Computed values

lithium aluminum fluoride LiAlF<sub>4</sub> in C2/m, #12 / r²SCAN / net magnetic moment μ 0.00 μ_B/atom
β-ZrSi in Cmcm, #63 / r²SCAN+rVV10 / net magnetic moment μ 0.00 μ_B/atom
bismuth magnesium telluride Bi<sub>2</sub>Mg<sub>2</sub>Te<sub>5</sub> in P-3m1, #164 / rev-vdW-DF2 / net magnetic moment μ 0.00 μ_B/atom
GeF2 in Pnma / r²SCAN / net magnetic moment μ 0.00 μ_B/atom
HoAsS<sub>4</sub> in I4<sub>1</sub>/acd, #142 / r²SCAN+rVV10 (remark: 4f moments left out) / net magnetic moment μ 0.00 μ_B/atom
Zr<sub>2</sub>Hg intermetallic in I4/mmm, #139 / r²SCAN / net magnetic moment μ 0.00 μ_B/atom
LaAsTe in Pnma, #62 / r²SCAN / net magnetic moment μ 0.00 μ_B/atom
Ti<sub>2</sub>PbC MAX phase / r²SCAN+rVV10 / net magnetic moment μ 0.00 μ_B/atom
lithium aluminum silicide LiAlSi in P6<sub>3</sub>mc, #186 / GGA-PBEsol / net magnetic moment μ 0.00 μ_B/atom
magnesium gallium chloride MgGaCl<sub>3</sub> in R3m, #160 / r²SCAN / net magnetic moment μ 0.00 μ_B/atom
Ta3Si2 in P4/mbm / r²SCAN / net magnetic moment μ 0.00 μ_B/atom
Pd<sub>2</sub>TeCl<sub>2</sub> in Ibam, #72 / GGA-PBE / net magnetic moment μ 0.00 μ_B/atom